{"formula": "the reaction Mo((CH3)3CN)2(N(CH3)2)2* → Mo((CH3)3CN)2(N(CH3)2)* + N(CH3)2* on Si-terminated tetragonal MoSi2(112) precovered with 4.8 Cl per nm²", "case": "1.65 nm² cell", "xc": "rev-vdW-DF2", "remark": "this method missed its lab check on clean surfaces' barriers; the surface itself rearranges; the layer rearranges into a higher form than its reference, and a lower one may exist; the clean surface was searched harder than the layer; it binds differently on the clean surface", "energy of the transition state less that on the clean surface, both relative to the gas [eV]": 2.29}